## hexagonal IrNiSn (P63/mmc, #194), (11-20) face
DFT (r2SCAN) results
remark: on (11−20), S next to Ni and Sn, H to Ir
energy of dissociatively adsorbed H2S with adjacent fragments, using the r²SCAN functional: -1.45 eV

## monoclinic Na4P2Se6 (C2/m, #12)
r2SCAN+rVV10 results
density: 3.44 g cm⁻³
decomposition energy ΔEd (compound minus competing phases): 7 meV atom⁻¹
crystal binding energy relative to isolated atoms: 3.16 eV/atom